DFT results

Within MACE-MPA-0 (machine-learned potential), fluorite-type NiSi2 (-1% isotropic strain within the (001) plane) is found to have a lowest optical phonon at the zone centre (negative if imaginary) of 261.0 cm⁻¹.